Simulation summary

elementary step O2* → 2O* on the Ru(10-15) surface | rev-vdW-DF2 (remark: not checked against measurements) | reaction energy with each species adsorbed separately -3.57 eV
MoOCl4* + H* → MoOCl3* + HCl* step on the (110) surface of Mo | optB88-vdW//rev-vdW-DF2 (remark: this method puts whole depositions too far uphill) | reaction energy with each species adsorbed separately 1.40 eV